* Mo3Mn3B8 (space group Pmm2): r²SCAN bulk modulus 230 GPa
* Na2Ca2(CO3)3 (space group Amm2): r²SCAN electronic permittivity by r2SCAN 2.46